DFT results

Task: estimate the DD-PBE0 on HSE06 geometries result for Hᵢ-Hf_La in hexagonal lanthanum(III) oxide in No. 164 (charge -1, spin 1/2, about Cs symmetry, nucleus: La with 7 O at 2.32 to 2.79 Å, 3.86 Å from the atom with the most spin, mean of 2 alike) (remark: hardly checked against measurements for such a metal; a lower, rearranged state exists; the cell is far too small for this state; the orbital term is left out, and may be large; the isotropic part lacks core polarization).
Answer: isotropic part of the ¹³⁹La hyperfine tensor 21.4 MHz and b(¹³⁹La) (A∥ = a_iso + 2b) -0.39 MHz